Simulation summary

formula & space group & method & bulk modulus [GPa] \\
\hline
In3AlAs2P2 & Fmm2 & r2SCAN & 68 \\
BeAg2PbS4 & I-4 & PBEsol & 66 \\